First-principles data

crystal, symmetry, theory, average DOS within approximately ±0.2 eV of the Fermi level [states/eV per atom]
PtCo2NiGe4, No. 6, DFT (LDA), 0.322